Calculated properties

r2SCAN+rVV10 on rescaled r2SCAN geometries gives interstitial N in Ag (Fm-3m) (under 1 bar each of NH3 and H2, if no compound forms) (remark: the same calculation in r2SCAN missed its lab check on heats of solution) a log10 of the nitrogen solubility (atoms per host atom) at 100 °C of -48.6, a log10 of the nitrogen solubility (atoms per host atom) at 400 °C of -26.2 and a log10 of the nitrogen solubility (atoms per host atom) at 800 °C of -15.6.